DFT results

Calculations on RbK2CrF6 (P21/c) with r2SCAN+U yield a b-axis electron effective mass of 11 m0 and an electron effective mass along a of 15 m0.